Calculated properties

We ran r2SCAN on w-GaN:Y with Y at 4.17% of cation sites (relaxed lattice parameters and positions (zero stress), one Ga<sub>46</sub>Y<sub>2</sub>N<sub>48</sub> SQS, no configurational averaging) (remark: not checked against measurements) and found that its ε<sub>⊥</sub>^S (static, E ⊥ c) is 9.91 and its ε<sub>∥</sub>(0) for E ∥ c at fixed strain is 11.05. When wurtzite Al0.67Sc0.33N with Ti on 2.08% of the cation sites and C on 2.08% of the anion sites (stress-free, one quasi-random Al31Sc16TiCN47 cell) is calculated with r2SCAN+rVV10, the ε<sub>⊥</sub>^S (static, E ⊥ c) is 9.66 and the ε<sub>∥</sub>(0) for E ∥ c at fixed strain is 13.48.